| compound | space group | method | result |
|---|---|---|---|
| Si3O6Br | C2/m | DFT-HSE06 | calculated bandgap 2.95 eV |
| Mg8VO9 | P-3m1 | r2SCAN+U | ρ 3.83 g/cc; energy relative to the most stable decomposition products 0 meV per atom |